compound, symmetry, case, theory, remark, result
clean (1̄11) surface of monoclinic HfO₂, -, "ordered monolayer of the carboxylic acid C13H26O2 (R-COOH → RCOO* + H*, R = dodecyl, H* on a surface anion)", optB88-vdW on rev-vdW-DF2 geometries, this kind of calculation missed its lab check, packing density with the lowest energy per molecule (out of 2.29 and 4.58) 2.29 molecules/nm²
bare C54-phase TiSi₂(001), -, "reaction Ru(tmm)(CO)3 → Ru(CO)3* + tmm* (Ru(tmm)(CO)3 = tricarbonyl(trimethylenemethane)ruthenium), in-plane cell area 1.57 nm², pressure of the gas 10 Pa", transition-state theory on optB88-vdW//r²SCAN+rVV10, "r2SCAN+rVV10 missed its lab check on sticking probabilities; from a constrained structure, not a true saddle; the slab has a lower form; with estimated vibrations", Arrhenius activation energy of the reaction from the adsorbed state (250 °C) 0.31 eV; log10 of the rate constant of the reaction from the adsorbed state in s⁻¹ (250 °C) 11.7; log10 of the reverse rate constant in s⁻¹ (250 °C) -1.4; log10 of the reaction probability per collision (250 °C) 0.0
"gallium zinc oxide (amorphous, 5 Ga per 1 Zn)", -, "14 non-hydroxyl O atoms (those within 4 Å of the defect) at interstitial H (charge -1; as a hydroxyl; nearest metals Ga at 2.3 Å, Zn at 2.8 Å, Ga at 3.0 Å, Ga at 3.1 Å and Ga at 3.1 Å)", DFT-r2SCAN, "not checked against measurements; a learned potential made the glass; metals trap two of the electrons, and in HSE06 such forms are almost never as stable as charge +1; without the cell's charged background, about 0.2 eV higher per unit of positive charge", mean initial-state O 1s binding-energy shift (relative to the same atoms without the defect) -0.13 eV
clean Si-Co-Si trilayer-terminated CoSi₂(111), -, "surface Si atom (bonded to 3 Co and 3 Si, and to F of the adsorbate; 0.1 Å below the adsorbate-free surface's top heavy atom) beside reacted CF3 (split into CF2 (on Co and Si) and F (on Si)), adsorbate coverage of 0.91 per nm²", r²SCAN ΔSCF on r²SCAN+rVV10 geometries, "its lab check passed, but had no case like this; other products may be lower", "core-level Si 2p3/2 binding energy (from the Fermi level, calibrated to one measured line) 99.75 eV; core-level Si 2p3/2 binding-energy shift (relative to the substrate's own line) 0.36 eV; initial-state part of the Si 2p3/2 shift (relative to the substrate's own line) 0.23 eV; final-state (screening) part of the Si 2p3/2 shift (relative to the substrate's own line) 0.13 eV"
Si-doped antipolar orthorhombic Pbca HfO₂ with 6.25% of the cation sites occupied by Si, -, "coherent with the (111) plane of the polar phase at +3% biaxial strain, in its own most stable orientation, one SQS supercell (Hf₃₀Si₂O₆₄)", DFT-PBEsol, not checked against measurements, shortest edge of the pseudocubic cell 5.060 Å; middle edge of the pseudocubic cell 5.091 Å; longest edge of the pseudocubic cell 5.254 Å
"Si nitride Si-N bond cleavage by F⁻ (Si(NH₂)₂F-NHSiH₃ cluster, water as solvent)", -, "extra explicit waters: 2, etchant: 1 M, mechanism: associative", PBE0-D3(BJ)/SMD//B3LYP-D4, this method missed its lab check, "Gibbs energy of the third intermediate relative to the separated reactants (adduct, 25 °C) 22.6 kJ/mol; Gibbs energy of the fourth intermediate relative to the separated reactants (adduct, 25 °C) 57.2 kJ/mol; Gibbs energy of the fifth transition state relative to the separated reactants (Si-N breaks and H transfer, 25 °C) 60.2 kJ/mol; Gibbs energy of the product complex relative to the separated reactants (25 °C) -17.3 kJ/mol"
adsorbate-free Co(0001), -, "surface Co atom (bonded to 9 Co, and to C of the adsorbate; 0.1 Å above the adsorbate-free surface's top heavy atom; one of 5 alike) beside the adsorbed product of the step Ru(dmbd)(CO)3 → Ru(dmbd)(CO)2* + CO* (dmbd = 2,3-dimethylbutadiene), adsorbate coverage of 1.19 per nm²", RPBE ΔSCF on r²SCAN+rVV10 geometries, "its lab check passed, but had no case like this; the product may have lower forms; about the mean of a spin-split line", core-level Co 2p3/2 binding-energy shift (relative to the substrate's own line) -0.11 eV
reaction Mo(NH2)(Cp)* + H* → Mo(NH2)* + CpH* on Mo/N-terminated β-Mo2N(001), -, -, optB88-vdW//rev-vdW-DF2, this method puts whole depositions too far uphill, reaction energy (each species adsorbed separately) 0.68 eV
amorphous InGaZnO_x (In/Ga/Zn molar ratio 1/2/1), -, "O atom (bonded to 2 Ga and 1 Zn; 2.94 Å from the defect) at an O vacancy holding one H (charge +1; as H on metal; the missing O was bonded to 3 Ga; nearest metals Ga at 1.7 Å, Ga at 2.7 Å, Zn at 3.2 Å, Ga at 3.3 Å and Zn at 3.5 Å)", DFT-r2SCAN, "not checked against measurements; a learned potential made the glass; without the cell's charged background, about 0.2 eV higher per unit of positive charge; with the core hole its sign may differ", initial-state O 1s binding-energy shift (relative to its element's mean in the defect-free film) -0.10 eV; initial-state O 1s binding-energy shift (relative to the same atom without the defect) -0.18 eV
Al₃Zr, "I4/mmm, #139", "substitutional Al on the Zr sublattice paired with a single Zr vacancy, D0₂₃ structure", DFT-r2SCAN, not checked against measurements; a lower path may exist, migration volume (along c) 5.9 Å³; magnitude of the saddle's imaginary frequency (along c) 3.6 THz
amorphous InGaZnO_x (In/Ga/Zn molar ratio 1/1/4), -, "O atom (bonded to 1 Ga and 3 Zn; 3.41 Å from the defect) at an O vacancy holding two H (charge +2; as one H on metal and a hydroxyl; the missing O was bonded to 1 Ga and 2 Zn; nearest metals Ga at 1.8 Å, Zn at 1.9 Å, Zn at 2.9 Å, Ga at 3.3 Å and Zn at 3.4 Å)", DFT-r2SCAN, such values missed their lab check; a learned potential made the glass, quadrupole coupling C_Q of ¹⁷O 3.52 MHz; field-gradient asymmetry η 0.87
first transition state in the aqueous cleavage of the Si-O bond of Si(OSiH3)3-OH (a cluster model of SiO2) by acid hydrolysis with H3O⁺, -, "3 further explicit waters, etchant at 1 mol/L, associative path; at this point: Si-O forms", B3LYP-D4/C-PCM, -, Si-O distance (bond to the leaving group) 1.760 Å; magnitude of the imaginary frequency 129 cm-1; Si-O distance (forming bond) 2.297 Å; angle between the forming bond and the bond to the leaving group 179 degrees
amorphous InGaZnO4 of low density (4.75 g/cm³), -, "In atom (bonded to 4 O and 1 H; to 5 O without the defect; 2.15 Å from the defect) at an O vacancy holding one H (charge +1; as H on metal; the missing O was bonded to 2 In and 1 Ga; nearest metals Ga at 1.8 Å, In at 2.3 Å, In at 2.7 Å, Zn at 3.2 Å and In at 3.5 Å)", DFT-r2SCAN, "not checked against measurements; a learned potential made the glass; without the cell's charged background, about 0.2 eV higher per unit of positive charge; with the core hole its sign may differ", initial-state In 1s binding-energy shift (relative to its element's mean in the defect-free film) 0.86 eV; initial-state In 1s binding-energy shift (relative to the same atom without the defect) 0.82 eV
conversion of Ta(CH₃CH(CH₂)CH₃)I4 to Ta(CH₃C(CH₂)CH₃)I4 + H (all species adsorbed) on the Al termination of Al₃Ta(110), -, -, r²SCAN+rVV10//rev-vdW-DF2, the same calculation in rev-vdW-DF2 missed its lab check, activation barrier from the adsorbed reactant 1.28 eV
Co_i in amorphous HfSiO₄, -, electron chemical potential at midgap, DFT-r2SCAN, not checked against measurements; a learned potential made the glass, most stable charge state 2 e
clean tungsten (110) surface, -, "reaction MoCl5 → MoCl4* + Cl* at a full inhibitor layer of trimethylamine (bound by NMe3 → C3H8N* + ½ H2; 3.4 per nm²), less one molecule per cell,, lateral cell area: 1.48 nm²", r²SCAN+rVV10, not checked against measurements; an unconfirmed saddle, "transition-state energy (relative to the separated reactants) -4.66 eV; activation barrier (from the adsorbed state) 0.04 eV; shift of the transition-state energy by the inhibitor (inhibited less uninhibited surface, each at its best site) 2.10 eV"
wurtzite AlN with Gd on 33.3% of the cation sites, -, "(0001) film at +2% biaxial strain, one quasi-random Al32Gd16N48 cell", DFT-r2SCAN, not checked against measurements, longitudinal sound speed along c at open circuit 6.84 km/s
HfZrO4, Pc, "interstitial O next to interstitial O, polar orthorhombic phase, Hf and Zr in alternate (001) planes, charge -1, spin 1/2, about C1 symmetry, nucleus: O with 1 O at 1.43 Å, 1 Hf at 2.09 Å and 2 Zr at 2.14 to 2.82 Å, part of the defect, 2.75 Å from the atom with the most spin", DD-PBE0 on HSE06 geometries, this charge is never the stable one, isotropic ¹⁷O hyperfine coupling a 0.72 MHz; axial ¹⁷O hyperfine coupling b (A∥ = a + 2b) -0.26 MHz; quadrupole coupling eQVzz/h of ¹⁷O -18.5 MHz; net spin on the atom (in its Voronoi cell) -0.001 electrons
gas-phase reaction SeH(vinyl) → SeH + vinyl, -, -, a collision-limit estimate on r²SCAN-D4//PBE0-D3(BJ), not checked against measurements, log10 of an upper bound on the high-pressure rate constant in s⁻¹ (200 °C) -14.4; log10 of an upper bound on the high-pressure rate constant in s⁻¹ (300 °C) -8.8; log10 of an upper bound on the high-pressure rate constant in s⁻¹ (400 °C) -4.9
nonstoichiometric perovskite SrTiO₃ missing 1 Ti and 2 O per 8-formula-unit supercell, -, "minimum-energy configuration among those sampled, fully optimized, P1 symmetry, a ≤ b ≤ c in pseudocubic notation", DFT (LDA), not checked against measurements, lattice constant a 3.821 Å; lattice constant b 3.823 Å; lattice constant c 3.903 Å; volume per formula unit 57.01 Å³; mean bond angle at the anions that join octahedra 167.0 degrees; largest deviation of a cell angle from 90° 0.4 degrees
substoichiometric polar Pca2_1 HfO₂ with uncompensated oxygen vacancies occupying 1.56% of the O sublattice, -, "film orientation: (001), biaxial strain: 0%, cell: Hf₃₂O₆₃", r²SCAN+rVV10, not checked against measurements, lattice constant a 5.230 Å; lattice constant b 5.017 Å; lattice constant c 5.035 Å
gas-phase reaction Al(CH3CH(CH3)O)(CH3)2 + HOSiH2OSiH2OH → Al(OSiH2OSiH2OH)(CH3CH(CH3)O)(CH3) + CH4, -, second reactant: a molecular model of a pair of neighbouring silanols; surface modeled: silica, r²SCAN-D4//ωB97X-D3(BJ), "not checked against measurements; the new group bends back onto the metal, which a surface may not allow", reaction enthalpy at 298 K -238.1 kJ/mol
amorphous InGaZnO_x (In/Ga/Zn molar ratio 3/1/2), -, "O atom (neighbours Ga at 1.83 Å (which has 4 O), Zn at 1.98 Å (4 O), In at 2.16 Å (5 O), In at 2.57 Å (5 O); 3.87 Å from the defect) at an O vacancy (charge +2; the missing O was bonded to 3 In and 1 Zn; nearest metals Zn at 1.9 Å, In at 2.3 Å, In at 2.4 Å, In at 2.6 Å and In at 3.4 Å), 1 eV line broadening, absolute energy scale set by the measured peak of ZnO", r²SCAN with a full core hole, such values missed their lab check; a learned potential made the glass; includes a lasting rearrangement of the glass, onset of the O K-edge absorption (where the cross-section reaches 0.25 Mb) 531.95 eV; centroid of the O K-edge absorption (over 528 to 548 eV) 538.47 eV; peak energy of the O K-edge absorption (1st of 3 peaks) 534.8 eV; peak energy of the O K-edge absorption (2nd of 3 peaks) 537.5 eV; peak energy of the O K-edge absorption (3rd of 3 peaks) 541.1 eV
InAs, F-43m, "antiphase boundary on (110), after sliding sideways from the ideal structure, with 10×10²⁰ free holes per cm³", LDA on r²SCAN geometries, not checked against measurements, fault energy 294 mJ/m²
diamond cubic Si, Fd-3m, "Mn migration by the interstitial mechanism, path: the lowest for long-range travel, charge +1", DFT-PBEsol, -, migration barrier 0.69 eV
a-Al₂O₃ with an OH site density of 7.2 sites/nm², -, "reaction BuNH2* → BuNH2 at a full inhibitor layer of butylamine (bound by BuNH2 + OH* → C4H10N* + H2O; 3.6 per nm²), lateral cell area: 1.11 nm²", r²SCAN+rVV10, this method missed its lab check on layers' densities and losses; one patch of a glass that a learned potential made; the gaseous product is hardly bound there; the slab has a lower form, reaction energy (to the adsorbed products) 1.01 eV
amorphous InGaZnO_x (In/Ga/Zn molar ratio 1/3/2), -, "O atom (bonded to 2 Ga and 1 Zn; 2.58 Å from the defect) at an O vacancy holding one H (charge -1; as H on metal; the missing O was bonded to 2 In, 1 Ga and 1 Zn; nearest metals Ga at 1.8 Å, In at 1.9 Å, Zn at 2.6 Å, In at 3.0 Å and Ga at 3.6 Å)", DFT-r2SCAN, "such values missed their lab check; a learned potential made the glass; it may ionize in a larger cell; metals trap two of the electrons, and in HSE06 such forms are almost never as stable as charge +1", quadrupole coupling C_Q of ¹⁷O 4.56 MHz; field-gradient asymmetry η 0.44
a 6-atom Sb cluster on Ru(0001), -, "lowest form found, unreacted with the surface", RPBE, "the same calculation in r2SCAN+rVV10 missed its lab check; a larger cell may hold a lower, longer shape", binding energy per atom against isolated adatoms (positive if bound) -0.06 eV; energy to detach one atom as an isolated adatom -0.26 eV; binding energy per atom against free atoms (positive if bound) 3.87 eV; energy to split into adsorbed clusters of 4 and 2 atoms -0.41 eV; energy to split into adsorbed clusters of 3 and 3 atoms -0.55 eV
gaseous SeCl(NHMe)⁻, -, "doublet, in loosely held pieces, anion of: chloro(methylamido)selenium", ωB97X-D3(BJ), -, Se-Cl distance 4.589 Å; Se-N distance 1.764 Å
gaseous SF3Cl, -, name: chlorotrifluorosulfur, r²SCAN-D4//ωB97X-D3(BJ), not checked against measurements, vertical ionization energy 11.75 eV; adiabatic ionization energy (the cation is in loosely held pieces) 10.50 eV; vertical electron affinity 0.55 eV; anion vertical detachment energy 4.08 eV
amorphous In-Ga-Zn oxide (In:Ga:Zn = 1:3:6), -, "O atom (neighbours Ga at 1.90 Å (which has 4 O), Zn at 1.99 Å (4 O), Zn at 2.05 Å (5 O), Zn at 2.21 Å (4 O)), defect-free, quenched sample 3, 1 eV broadening, energy scale calibrated to ZnO's measured peak", LAK with a full core hole on r²SCAN geometries, such values missed their lab check; a learned potential made the glass, onset of the O K-edge absorption (where the cross-section reaches 0.25 Mb) 532.10 eV; centroid of the O K-edge absorption (over 528 to 548 eV) 538.61 eV; peak energy of the O K-edge absorption (1st of 3 peaks) 534.4 eV; peak energy of the O K-edge absorption (2nd of 3 peaks) 539.0 eV; peak energy of the O K-edge absorption (3rd of 3 peaks) 545.2 eV
single Y atom on freestanding graphene with a four-atom vacancy (one C atom and its three neighbours missing), -, -, HSE06+rVV10 on r²SCAN+rVV10 geometries, not checked against measurements; leaving the opening costs more, barrier to pass through the sheet from its deepest site 1.05 eV